First-principles data

B6As (Cmcm) | r2SCAN meta-GGA | net magnetization: 0.00 μB/atom
AgK4TeS2 (No. 5) | r2SCAN meta-GGA | net magnetization: 0.00 μB/atom
Cu10ZnAl7Ti2Se20 (I-4) | r2SCAN meta-GGA (remark: the magnetic order is undecided) | net magnetization: 0.03 μB/atom
Al2Mn (No. 141) | r2SCAN meta-GGA | net magnetization: 0.94 μB/atom
HgNaSb (No. 186) | r2SCAN meta-GGA | net magnetization: 0.00 μB/atom
SnCu2O5 (No. 14) | r2SCAN+rVV10 (remark: the magnetic order is undecided) | net magnetization: 0.04 μB/atom
AlO4N (No. 62) | r2SCAN meta-GGA | net magnetization: 0.00 μB/atom
TiH (F-43m) | r2SCAN+rVV10 | net magnetization: 0.00 μB/atom
AlZn3As3 (No. 156) | r2SCAN+rVV10 | net magnetization: 0.00 μB/atom
GaSi2 (P-3m1) | r2SCAN meta-GGA | net magnetization: 0.00 μB/atom
TaGdB4 (No. 191) | r2SCAN meta-GGA | net magnetization: 0.00 μB/atom
Co2O3 (R-3c) | r2SCAN meta-GGA | net magnetization: 0.00 μB/atom